DFT results

crystal & space group & system & experimental value & theory & remark & result \\
\hline
(100)-oriented TiW$_{2}$ surface & No. 69 & t$_{film}$ = 4.7 Å & - & r²SCAN & - & WF 3.6 eV \\
Zr6CN5 & P2/m & neutral Zr vacancy (site 3 of 4), 24-atom cell & - & GGA-PBEsol & - & DOS near E$_{F}$ (about ±0.4 eV) 0.206 states/eV per atom \\
HfPtS$_{2}$Te$_{2}$ & No. 6 & chlorine at the sulfur position (Cl$_\text{S}$) (next to 1 Hf and 2 Pt), substitution level 1/8 & - & optB88-vdW & - & DOS near E$_{F}$ (about ±0.4 eV) 0.258 states/eV per atom \\
BaHfCCl & No. 160 & neutral chlorine monovacancy (V$_\text{Cl}$), 28-site supercell, all Δμ = 0 relative to the elemental phases & - & MACE-MPA-0 (machine-learned potential) & - & ΔE$_{f}$ 3.9 eV \\
(10$\bar{1}$0)-oriented B8 magnesium telluride surface & - & t$_{film}$ = 14.5 Å & - & r²SCAN & - & average nearest-neighbor distance 2.932 Å; slab thickness between the outermost nuclei 13.46 Å; smallest interatomic separation 2.894 Å \\
CuPt-ordered Ga2PAs & R3m & (11-20) surface, 5.9 Å film & - & r²SCAN & - & electron affinity 4.9 eV \\
Pb2CGe & R3m & (11-20) surface, 6.2 Å film & - & GGA-PBEsol & doubtful: the cells may differ in a second way, such as a distortion that only some of them made, so their differences needn't come from the stated change & WF 3.5 eV \\
YScAlN$_{3}$ & No. 156 & neutral aluminum monovacancy (V$_\text{Al}$), 24-site supercell, all Δμ = 0 relative to the elemental phases & - & GGA-PBE & - & ΔE$_{f}$ 7.4 eV \\
(100)-oriented TiNiGe$_{2}$ surface & No. 31 & t$_{film}$ = 5.8 Å & - & PET-OMat-S (machine-learned potential) & - & surface energy 1.1 J/m² \\
(0001)-oriented Zr$_{3}$N$_{2}$ surface & No. 167 & t$_{film}$ = 5.2 Å & - & PET-MAD-S 1.6 (machine-learned potential) & - & surface energy 2.6 J/m² \\
(110)-oriented CsCl-type LiHg surface & - & t$_{film}$ = 4.6 Å & - & r²SCAN & - & WF 3.3 eV \\
InAl6P5As2 & Imm2 & - & - & GFN1-xTB (tight binding) & - & G$_{Hill}$ 29.65 GPa; polycrystalline Young's modulus (Hill) 77.70 GPa \\
Sc5InN6 & P-3m1 & - & - & BLYP & - & calculated largest E$_{g}$ near the Fermi energy 0.471 eV; calculated HOMO-LUMO energy gap ΔE$_{HL}$ 0.471 eV \\
(010)-oriented GeCSi$_{6}$ surface & No. 8 & t$_{film}$ = 7.3 Å & - & GGA-PBEsol & - & calculated electronic band gap 0.0 eV \\
GaAsP$_{2}$ & No. 8 & nanosheet, 2L & - & PET-OMat-S+D3(BJ) (machine-learned potential) & - & energy of cleavage 0.9 J/m² \\
In$_{4}$Se$_{3}$S & No. 8 & nanosheet, 2L & - & PBEsol+D3(BJ) & - & calculated electronic band gap 1.1 eV \\
(11$\bar{2}$0)-oriented Ga$_{2}$PSb surface & No. 166 & t$_{film}$ = 3.7 Å & - & GGA-PBE & - & WF 4.8 eV \\
GeSiO$_{4}$ & No. 5 & - & - & HSEsol & - & calculated electronic band gap 5.6 eV \\
BiTaS$_{4}$ & No. 8 & neutral bismuth monovacancy (V$_\text{Bi}$), 36-site supercell, all Δμ = 0 relative to the elemental phases & - & r²SCAN+D3(BJ) & - & ΔE$_{f}$ 1.8 eV \\
gallium selenide & No. 187 & nanosheet, 1L & GaSe (phase not stated): electron affinity = 3.35 eV & LDA & - & electron affinity 4.2 eV \\
(100)-oriented YNi$_{2}$Si$_{2}$ surface & No. 139 & t$_{film}$ = 4.0 Å & - & PW91 & - & WF 4.3 eV \\
(110)-oriented tantalum pentoxide surface & No. 65 & t$_{film}$ = 7.4 Å & - & optB88-vdW & - & surface energy 0.9 J/m² \\
(110)-oriented pyrite-type cobalt ditelluride surface & - & t$_{film}$ = 4.4 Å & - & r²SCAN & doubtful & WF 4.8 eV \\
magnesium oxide & - & copper at the magnesium position (Cu$_\text{Mg}$), substitution level 1/16 & - & GGA-PBEsol & - & net spin magnetisation per cell 0.999 μ_B; highest spin moment of any atom 0.602 μ_B \\
Hf$_{2}$Ge$_{3}$SiN$_{8}$ & No. 6 & - & - & HSE06 & - & calculated electronic band gap 3.1 eV \\
TiSSe & No. 186 & nanosheet, 1L & - & PBE+D3(BJ) & - & average nearest-neighbor distance 2.472 Å; thickness t measured between outermost atomic centres 3.127 Å; a-axis lattice constant 3.377 Å \\
C40 CrSi2 & P6222 & (0001) surface, 4.2 Å film & CrSi2 (C40, P6222): work function = 3.9 eV & GGA-PBEsol & - & WF 4.6 eV \\
In$_{3}$Sb$_{2}$P & No. 119 & - & - & PET-OMat-S (machine-learned potential) & - & formation energy -0.1 eV per atom \\
Sn4C3Ge & R3m & neutral Sn-on-Ge antisite, 32-atom cell & - & r²SCAN & - & DOS near E$_{F}$ (about ±0.4 eV) 0.173 states/eV per atom \\
Si$_{4}$GeC$_{3}$ & No. 215 & aluminum at the silicon position (Al$_\text{Si}$), substitution level 1/16 & - & GGA-PBE & - & DOS near E$_{F}$ (about ±0.4 eV) 0.189 states/eV per atom \\
(101)-oriented cupric oxide surface & No. 131 & t$_{film}$ = 7.6 Å & - & PBE+D3(BJ) & doubtful: it includes the strain energy of another functional's geometry & surface energy 1.0 J/m² \\
SiGe & C2/m & - & - & PET-MAD-S 1.6 (machine-learned potential) & - & cell volume per atom 21 Å³/atom \\